Computed values

r²SCAN+rVV10 predicts that antipolar o-Hf0.5Zr0.5O2 (Pbca) with 3.12% Sr cation substitution compensated by 1.56% vacancies on the O sublattice (on a (001) polar-phase template at +3% epitaxial strain, in its own energetically favored orientation, one Zr16Hf15SrO63 quasirandom configuration) has an effective number of nearest neighbors of O of 3.3 and a mean bond length around O of 2.154 Å.